{"formula": "IGZO", "sg": "P2/m", "case": "Zn-vacancy pair (Zn_Ga–Vac_Ga), no cation disorder, net spin moment per supercell 4 μB in charge state +2 and 3 μB in charge state +1", "xc": "HSE06", "remark": "the same atoms are lower as another defect; such energies were too low in their lab check", "vertical emission energy if radiative (electron capture at charge +2) [eV]": 2.00, "vertical photoionization energy (hole release from charge +2) [eV]": 1.02}
{"formula": "baddeleyite-type hafnium oxide", "case": "vacancy-H pair (Vac_O–H_i), 4-fold Hf-coordinated O site, mean distance 2.20 Å, total magnetic moment 1 μB for q = 0 and 0 μB for q = -1, metastable configuration for q = 0", "xc": "r2SCAN", "remark": "one charge is never the lowest (negative U); the host also self-traps holes; such energies were too low in their lab check", "vertical emission energy if radiative (hole capture at charge -1) [eV]": 2.52}
{"formula": "hafnium silicate", "sg": "I4_1/amd", "case": "Ge-for-Hf substitution, net spin moment: 0 μB for charge 0, 1 μB for charge -1", "xc": "HISS", "remark": "one charge is never the lowest (negative U); such values missed their lab check", "vertical emission energy if radiative (electron capture at charge 0) [eV]": 1.45, "vertical photoionization energy (electron release from charge -1) [eV]": 5.16, "vertical emission energy if radiative (hole capture at charge -1) [eV]": 3.05, "vertical photoionization energy (hole release from charge 0) [eV]": 6.76}
{"formula": "wurtzite AlN", "sg": "P63mc", "case": "Al on N's site, net spin 2 μB at charge +2 and 3 μB at charge +1", "xc": "r2SCAN", "remark": "such energies were too low in their lab check", "vertical emission energy if radiative (electron capture at charge +2) [eV]": 1.44, "vertical photoionization energy (electron release from charge +1) [eV]": 3.73, "vertical emission energy if radiative (hole capture at charge +1) [eV]": 1.18, "vertical photoionization energy (hole release from charge +2) [eV]": 3.46}
{"formula": "BN", "sg": "F-43m", "case": "Co on B's site, net spin 1 μB at charge +1 and 2 μB at charge 0", "xc": "HSE06", "remark": "such energies were too low in their lab check", "vertical emission energy if radiative (electron capture at charge +1) [eV]": 4.26, "vertical photoionization energy (electron release from charge 0) [eV]": 5.26, "vertical emission energy if radiative (hole capture at charge 0) [eV]": 0.53, "vertical photoionization energy (hole release from charge +1) [eV]": 1.53}
{"formula": "cubic yttrium oxide", "case": "Cu-for-Y substitution, 6-fold O-coordinated Y site, mean distance 2.28 Å, total magnetic moment 2 μB for q = 0 and 1 μB for q = -1, metastable configuration for q = -1", "xc": "HISS", "remark": "the host also self-traps holes; such values missed their lab check", "vertical emission energy if radiative (hole capture at charge -1) [eV]": 0.59, "vertical photoionization energy (hole release from charge 0) [eV]": 3.10}
{"formula": "wurtzite gallium nitride", "case": "F-Ge pair (F_N–Ge_Ga), net spin moment: 1 μB for charge +2, 0 μB for charge +1", "xc": "HSE06", "remark": "one charge is never the lowest (negative U); the pair isn't bound at some charges; such energies were too low in their lab check", "vertical emission energy if radiative (electron capture at charge +2) [eV]": 0.79, "vertical photoionization energy (electron release from charge +1) [eV]": 2.79, "vertical emission energy if radiative (hole capture at charge +1) [eV]": 0.43, "vertical photoionization energy (hole release from charge +2) [eV]": 2.42}
{"formula": "carbon", "sg": "Fd-3m", "case": "substitutional Nb, net spin moment: 0 μB for charge +1, 1 μB for charge 0", "xc": "HISS", "remark": "such values missed their lab check", "vertical emission energy if radiative (electron capture at charge +1) [eV]": 2.41, "vertical photoionization energy (electron release from charge 0) [eV]": 3.80, "vertical emission energy if radiative (hole capture at charge 0) [eV]": 2.22, "vertical photoionization energy (hole release from charge +1) [eV]": 3.61}
{"formula": "alpha-quartz silica", "case": "Zr-O pair (Zr_Si–O_i), net spin moment: 1 μB for charge +1, 0 μB for charge 0", "xc": "r2SCAN", "remark": "it has rearranged away from the named sites; such energies were too low in their lab check", "vertical emission energy if radiative (electron capture at charge +1) [eV]": 3.07, "vertical photoionization energy (hole release from charge +1) [eV]": 3.54}
{"formula": "zinc-blende GaAs", "sg": "F-43m", "case": "Ir on Ga's site, net spin 0 μB at charge +2 and 1 μB at charge +1", "xc": "r2SCAN", "remark": "such energies were too low in their lab check", "vertical emission energy if radiative (electron capture at charge +2) [eV]": 0.80, "vertical photoionization energy (hole release from charge +2) [eV]": 0.15}
{"formula": "A-lanthanum oxide", "case": "C-for-La substitution, net magnetization 3 μB (q = +4), 2 μB (q = +3), metastable geometry for q = +3", "xc": "DD-r2SCAN", "remark": "it has rearranged away from the named sites; the same atoms are lower as another defect; the spin is unsure; such values missed their lab check", "vertical emission energy if radiative (electron capture at charge +4) [eV]": 3.96}
{"formula": "4H-SiC", "sg": "P63mc", "case": "Mg on Si's site next to a vacancy of Si, on the quasi-cubic site of Si and the quasi-cubic site of Si, net spin 0 μB at charge 0 and 1 μB at charge -1, in a metastable form at charge 0", "xc": "DD-r2SCAN", "remark": "the same atoms are lower as another defect; may be a broken-symmetry spin state; such values missed their lab check", "vertical emission energy if radiative (electron capture at charge 0) [eV]": 2.27, "vertical photoionization energy (electron release from charge -1) [eV]": 3.02, "vertical emission energy if radiative (hole capture at charge -1) [eV]": 0.48, "vertical photoionization energy (hole release from charge 0) [eV]": 1.23}